DFT results

HSE06+D3(BJ) predicts that a two-dimensional (2D) nanosheet of titanium monofluoride (TiF) [R-3m] (2 ML) has a WF of 3.8 eV. rev-vdW-DF2 predicts that Au3SrSi2(1 0 0) [C2/m] (14.6 Å thick film) (remark: doubtful) has a DOS within ~0.2 eV of E_F of 0.273 states/eV per atom. DFT-r2SCAN gives Ta2CN(11-20) [P-6m2] (5.9 Å thick film) a DOS within ~0.2 eV of E_F of 0.545 states/eV per atom. r²SCAN+D3(BJ) gives P incorporated on the S sublattice in BiAgSF2 [Cmcm] (site fraction 1/6) a total spin magnetic moment of the cell of 1 μB and a highest spin magnetic moment among all atomic sites of 0.390 μB. DFT-r2SCAN gives HfTiNi2Si2 [Cm] a volume of 15 Å3/atom. TASK predicts that Be incorporated on the Fe sublattice in rhombohedral bismuth ferrite (site fraction 1/8) has a calculated largest gap near E_F of 2.021 eV and a calculated energy gap between occupied and unoccupied states of 0.000 eV. r²SCAN+rVV10 predicts that a neutral Ti monovacancy (site 2 of 2) in AlZnIr2Mn2Ti2 [P-4m2] (32-atom simulation cell, with respect to the elemental phases) (remark: doubtful: it includes the strain energy of another functional's geometry) has a ΔE_f of 0.6 eV. DFT-r2SCAN gives Ni4RuFe3Nb4Mg4 [P-43m] a formation enthalpy of 0.0 eV atom⁻¹.